First-principles data

With GGA-PBEsol, we obtain for a (1 1 0) slab of Ge2Si2TaTi (space group F222) (4.2 Å thick layer) a specific surface energy of 1.5 J m⁻². Calculations on a (0 0 1) slab of CoPW (space group Pnma) (13.4 Å thick layer) with r²SCAN (remark: doubtful: it includes the strain energy of another functional's geometry) yield a specific surface energy of 2.6 J m⁻². Calculations on a (0 0 1) slab of NbO4Y (space group P2/c) (10.5 Å thick layer) with RPBE (remark: doubtful: it includes the strain energy of another functional's geometry) yield a specific surface energy of 0.6 J m⁻². Calculations on a (1 0 0) slab of AgLiSe (space group P21) (8.2 Å thick layer) with vdW-DF-cx (remark: doubtful: it includes the strain energy of another functional's geometry) yield a specific surface energy of 0.7 J m⁻².